Calculated properties

In$_4$GaP$_5$ (Cm, no. 8), neutral In vacancy (V$_{In}$) (site 4 of 4), 30-atom cell, from the pure elements | RPBE (remark: doubtful: it includes the strain energy of another functional's geometry) | defect formation energy: 3.86 eV
Zr3TiO8 (I-42m), neutral Zr interstitial, 24-atom cell, from the pure elements | SevenNet-l3i5 (machine-learned potential) | defect formation energy: 1.74 eV
Hf2S3Se (P3m1), neutral S interstitial, 24-atom cell, from the pure elements | r²SCAN+D3(BJ)-ATM | defect formation energy: 1.31 eV
ZrTiS4 (P-3m1), neutral Zr vacancy, 24-atom cell, from the pure elements | vdW-DF-C09 (remark: doubtful: it includes the strain energy of another functional's geometry) | defect formation energy: 8.72 eV
Ga$_4$SbAs$_3$ (P$\bar{4}$3m, no. 215), neutral Ga-on-As antisite defect (Ga$_{As}$), 32-atom cell, from the pure elements | PBEsol+D3(BJ) (remark: doubtful: it includes the strain energy of another functional's geometry) | defect formation energy: 1.66 eV
Na$_2$ZnS$_2$ (Ibam, no. 72), neutral Zn vacancy (V$_{Zn}$), 30-atom cell, from the pure elements | r2SCAN meta-GGA (remark: doubtful: it includes the strain energy of another functional's geometry) | defect formation energy: 4.05 eV
AgCuI$_2$ (P3m1, no. 156), neutral Cu-on-Ag antisite defect (Cu$_{Ag}$), 36-atom cell, from the pure elements | MACE-MPA-0 (machine-learned potential) | defect formation energy: 0.23 eV
beta-Y2Si2O7 (C2/m), neutral O vacancy (site 2 of 3), 33-atom cell, from the pure elements | r²SCAN+D3(BJ)-ATM | defect formation energy: 6.17 eV
GeBiSb$_3$Se$_7$ (P3m1, no. 156), neutral Se vacancy (V$_{Se}$) (site 5 of 7), 36-atom cell, from the pure elements | rVV10 | defect formation energy: 1.56 eV
Rb$_2$Ca$_2$AsSb (P4mm, no. 99), neutral Ca vacancy (V$_{Ca}$), under +1.5% of biaxial strain in the (001) plane, 24-atom cell, from the pure elements | PBE+D3 (remark: doubtful: it includes the strain energy of another functional's geometry) | defect formation energy: 3.97 eV
cuprostibite (dicopper antimonide), neutral Sb vacancy (V$_{Sb}$), 24-atom cell, Sb-rich | MACE-MPA-0 (machine-learned potential) | defect formation energy: 1.40 eV
Ta3NbS7Se (P3m1), neutral S vacancy (site 5 of 7), 36-atom cell, from the pure elements | r²SCAN+D3(BJ) | defect formation energy: 2.82 eV
Cd$_3$Zn$_2$S$_5$ (Cm, no. 8), neutral Zn vacancy (V$_{Zn}$) (site 2 of 2), 30-atom cell, from the pure elements | SevenNet-l3i5 (machine-learned potential) | defect formation energy: 3.51 eV
SrTiO$_3$ (strontium titanium trioxide) (Amm2, no. 38), neutral Sr vacancy (V$_{Sr}$), 40-atom cell, from the pure elements | vdW-DF2 (remark: doubtful: it includes the strain energy of another functional's geometry) | defect formation energy: 8.42 eV
ferroelectric LiTaO3 (R3c), neutral Li-on-Ta antisite, 40-atom cell, from the pure elements | DFT (PBEsol) (remark: doubtful: it includes the strain energy of another functional's geometry) | defect formation energy: 14.10 eV
KAuS (Cmcm, no. 63), neutral S vacancy (V$_{S}$), 24-atom cell, from the pure elements | PET-OMat-S+D3(BJ) (machine-learned potential) | defect formation energy: 2.53 eV
SnGeO2 (P4/nmm), neutral Ge-on-Sn antisite, 32-atom cell, from the pure elements | SevenNet-0 (machine-learned potential) (remark: doubtful: it includes the strain energy of another functional's geometry) | defect formation energy: 0.04 eV
In2GaAlP4 (R3m), neutral P-on-Ga antisite, 32-atom cell, from the pure elements | PET-OMat-S (machine-learned potential) | defect formation energy: 2.17 eV
InGa$_4$Al$_3$Sb$_6$As$_2$ (Pm, no. 6), neutral Sb vacancy (V$_{Sb}$) (site 6 of 6), 32-atom cell, from the pure elements | SevenNet-0 (machine-learned potential) | defect formation energy: 2.22 eV
In2AsP (P-4m2), neutral As-on-In antisite, 32-atom cell, from the pure elements | DFT (PBEsol) | defect formation energy: 1.72 eV
TaNbTe$_8$ (P422, no. 89), neutral Nb vacancy (V$_{Nb}$), 40-atom cell, from the pure elements | PBE+rVV10L (remark: doubtful: it includes the strain energy of another functional's geometry) | defect formation energy: 2.07 eV
ZrNbC$_2$ (R$\bar{3}$m, no. 166), neutral N in an interstitial position (N$_{i}$), 28-atom cell, from the pure elements | DFT (PBE) | defect formation energy: 2.95 eV
cubic dititanium carbide, neutral native C interstitial (C$_{i}$), 24-atom cell, C-rich | PET-MAD-S 1.6 (machine-learned potential) | defect formation energy: -2.29 eV
InAlP$_2$ (Pmc2$_1$, no. 26), neutral Al-on-In antisite defect (Al$_{In}$), 32-atom cell, from the pure elements | r²SCAN+rVV10 | defect formation energy: -0.69 eV
CdZnIn$_4$O$_8$ (F$\bar{4}$3m, no. 216), neutral Zn-on-In antisite defect (Zn$_{In}$), 28-atom cell, from the pure elements | SevenNet-0 (machine-learned potential) | defect formation energy: 1.71 eV
MgSiP$_2$O$_8$ (Amm2, no. 38), neutral P vacancy (V$_{P}$) (site 2 of 2), 24-atom cell, from the pure elements | DFT (PBEsol) | defect formation energy: 12.86 eV
NbWSe4 (P-6m2), neutral Nb-on-W antisite, 24-atom cell, from the pure elements | PET-MAD-S 1.6 (machine-learned potential) (remark: doubtful: it includes the strain energy of another functional's geometry) | defect formation energy: -1.25 eV
rock-salt InN (Fm-3m), neutral H interstitial, 32-atom cell, In-rich | DFT (PBEsol) | defect formation energy: 0.97 eV
SnGeSi$_2$O$_8$ (Cmmm, no. 65), neutral O vacancy (V$_{O}$) (next to 1 O, 2 Si and 1 Sn), 24-atom cell, from the pure elements | DFT (PBE) | defect formation energy: 3.42 eV
Hg$_4$STe$_3$ (Pmm2, no. 25), neutral H in an interstitial position (H$_{i}$), 32-atom cell, from the pure elements | DFT (PBE) (remark: doubtful: it includes the strain energy of another functional's geometry) | defect formation energy: 0.82 eV
BAl$_3$P$_2$As$_2$ (P3m1, no. 156), neutral Al-on-As antisite defect (Al$_{As}$) (next to 1 Al and 3 B), 32-atom cell, from the pure elements | r²SCAN+D3(BJ) (remark: doubtful: it includes the strain energy of another functional's geometry) | defect formation energy: 2.11 eV
In$_2$GaSb$_3$ (P3m1, no. 156), neutral Sb-on-In antisite defect (Sb$_{In}$) (site 1 of 2), under +2% of biaxial strain in the (0001) plane ({111} on the underlying cubic axes), 24-atom cell, from the pure elements | DFT-LDA (remark: doubtful: it includes the strain energy of another functional's geometry) | defect formation energy: 1.31 eV